First-principles data

Crystal & Case & Functional & Remark & Indium-115 quadrupolar coupling C_Q [MHz] & ηQ \\
\hline
a-InGaZnO4 & In atom (bonded to 6 O; 3.63 Å from the defect) at interstitial H (charge +1; as a hydroxyl; nearest metals Zn at 2.3 Å, In at 2.5 Å, In at 2.6 Å, Ga at 2.8 Å and Zn at 3.0 Å) & DFT-r2SCAN & such values missed their lab check, which had only other elements; a learned potential made the glass & 115 & 0.81 \\